NbVMo (Imma)
functional: r2SCAN
imaginary part of the interband dielectric function at 0.5 eV: 32
imaginary part of the interband dielectric function at 0.75 eV: 33
imaginary part of the interband dielectric function at 1 eV: 44
imaginary part of the interband dielectric function at 1.25 eV: 45
imaginary part of the interband dielectric function at 1.5 eV: 44
imaginary part of the interband dielectric function at 2 eV: 40

Ca2La3YTe6 (C2/m)
functional: r²SCAN+rVV10
DOS(E_F): 0.50 per eV per atom

Zr4C2Se (R-3m)
functional: r2SCAN
C-site V_zz: 0.13 ×10²¹ V/m²
quadrupole asymmetry parameter for carbon: 0.00
Se-site V_zz: 7.86 ×10²¹ V/m²
quadrupole asymmetry parameter for selenium: 0.00

CuCrTe4 (C2/m)
functional: r²SCAN+rVV10
number of electrons in occupied 3d states per Cu atom: 9.7
Cu 3d-band center vs. E_F (occupied states): -3.10 eV
number of electrons in occupied 3d states per Cr atom: 4.9
Cr 3d-band center vs. E_F (occupied states): -2.20 eV
number of electrons in occupied 5s states per Te atom: 1.9
Te 5s-band center vs. E_F (occupied states): -11.45 eV

CaPdAgGe2 (I-4m2)
functional: r2SCAN
unscreened Drude plasma energy: 5.49 eV
smallest principal value of unscreened ħω_p: 4.90 eV
ħω of the lowest plasmon: 13.62 eV
−Re(ε)/Im(ε) at a wavelength of 633 nm: 0.40
total solar absorptance of an opaque surface: 41 %
visible light transmittance of a 10 nm film: 49 %

Y4RuGa12 (Im-3m)
functional: r2SCAN
shear modulus: 49.8 GPa
E-modulus: 126 GPa
ν: 0.26
ρ: 6.83 g/cm3
B: 89.0 GPa
universal elastic anisotropy (A_U): 0.01

KBiHgSe3 (P2_1/m)
functional: r²SCAN+rVV10
theoretical E_g: 1.75 eV

Ba2Pb(AsO4)2 (R-3m)
functional: r2SCAN
Bader partial charge averaged over Ba sites: 1.65 e
Bader partial charge averaged over Pb sites: 1.50 e
Bader partial charge averaged over As sites: 2.79 e
Bader partial charge averaged over O sites: -1.30 e